Calculated properties

According to DFT (PBEsol), Al3S2 (R-3m, No. 166) has a lowest zone-centre optic mode frequency (negative when imaginary) of 96.80 1/cm.
At the PET-OMat-S (machine-learned potential) level, UHg2 (P6/mmm, No. 191) shows a lowest zone-centre optic mode frequency (negative when imaginary) of 44.93 1/cm.
According to EAM (force field), Ni3Pt4Cu (P4/mmm, No. 123) has a lowest zone-centre optic mode frequency (negative when imaginary) of 50.04 1/cm.
At the SevenNet-0 (machine-learned potential) level, MoFeIr2 (Pmmm, No. 47) (remark: not the ground state) shows a lowest zone-centre optic mode frequency (negative when imaginary) of 83.54 1/cm.
At the MACE-MPA-0 (machine-learned potential) level, Ba3ZnSe4 (R-3c, No. 167) shows a lowest zone-centre optic mode frequency (negative when imaginary) of 49.91 1/cm.
At the PET-OMat-S (machine-learned potential) level, MgAg2TiSe4 (I-4) shows a lowest zone-centre optic mode frequency (negative when imaginary) of 29.39 1/cm.
At the hybrid DFT (HSE06) level, BaCuGa2 (Cmcm, No. 63) shows a lowest zone-centre optic mode frequency (negative when imaginary) of 51.23 1/cm.
According to DFT (r2SCAN), CaNiGa6 (P4/mmm, No. 123) has a lowest zone-centre optic mode frequency (negative when imaginary) of 60.36 1/cm.
According to SevenNet-0 (machine-learned potential), BaAl2PbO6 (R-3, No. 148) has a lowest zone-centre optic mode frequency (negative when imaginary) of 73.08 1/cm.
According to DFT (PBEsol), Fe7Pd9 (I4/mmm) (remark: not the ground state) has a lowest zone-centre optic mode frequency (negative when imaginary) of 85.50 1/cm.
According to SevenNet-l3i5 (machine-learned potential), In4Ga3As6Sb (R3m, No. 160) has a lowest zone-centre optic mode frequency (negative when imaginary) of 24.55 1/cm.
At the PET-MAD-S 1.6 (machine-learned potential) level, SrAg4 (I4/mmm, No. 139) shows a lowest zone-centre optic mode frequency (negative when imaginary) of 70.70 1/cm.